Task: estimate the transition-state theory on optB88-vdW//r2SCAN+rVV10 (no better than guessing on published processes) result for the initial uptake of MoCl5 with no inhibitor on bare (100) face of TiC vs. amorphous SiO2 with 4.1 OH per nm² (partial pressure of the precursor: 10 Pa) (remark: r2SCAN+rVV10 missed its lab check on sticking probabilities; first steps on ideal surfaces, not a film's selectivity; one patch of a glass that a learned potential made; the slab has a lower form; this approach missed its lab check on selectivity; uptake on SiO2 may be too low; uptake on TiC(100) may be too high).
Answer: decimal log of the ratio of uptake rates on TiC(100) and on SiO2 at 250 °C 0.0, decimal log of the ratio of uptake rates on TiC(100) and on SiO2 at 400 °C 0.4 and decimal log of the ratio of uptake rates on TiC(100) and on SiO2 at 550 °C 1